An ordered monolayer of the thiol C11H24OS (R-SH → RS* + H*, R = 11-hydroxyundecyl, H* on a surface anion) on clean (-111) surface of monoclinic ZrO2 (2.25 molecules/nm², 1 per cell) was studied in rev-vdW-DF2 (remark: this kind of calculation missed its lab check; such tilts were far too large), where its chain tilt angle from the surface normal equals 67 degrees.